HSE06@PBE gives a sheet of W2MoS6 [Cm] (2 layers) a theoretical band gap of 1.82 eV.
DFT-PBE gives the ScZnInO4 (11-20) surface [R3m, rhombohedral] (5.2 Å thick film) a theoretical band gap of 1.61 eV.